Simulation summary

When CaNi5 (Imma) is calculated with r²SCAN, the 400–700 nm absorption cross section per volume of a sphere in water in the small-particle limit is 18 μm²/μm³ and the 700–1350 nm absorption cross section per volume of a sphere in water in the small-particle limit is 4.7 μm²/μm³.
We ran r²SCAN on SrCu3Si (Imma) and found that its Im ε_inter at ħω = 0.5 eV is 42, its Im ε_inter at ħω = 0.75 eV is 30, its Im ε_inter at ħω = 1 eV is 28, its Im ε_inter at ħω = 1.25 eV is 27, its Im ε_inter at ħω = 1.5 eV is 25 and its Im ε_inter at ħω = 2 eV is 16.